First-principles data

## 51R-SiC in No. 160, uniaxial [0001] strain of +0.75%
PBEsol results
electron effective mass: 0.48 m0
expt.: unstrained SiC (phase not stated): electron mass 0.6 m_e

## Zn$_2$SnSiO$_6$ in No. 146, -1.2% equibiaxial strain in (0001)
PW91 results
electron effective mass: 0.27 m0

## Ba2HfZrO6 in P4/mmm, at 4.5 GPa
GLLB-SC results
remark: doubtful: the result may have an error that comes from the set-up or the analysis
electron effective mass: 0.55 m0

## indium gallium aluminum nitride (In$_2$GaAl$_3$N$_6$) in No. 8, uniaxial [100] strain of -1.2%
PBEsol results
electron effective mass: 0.19 m0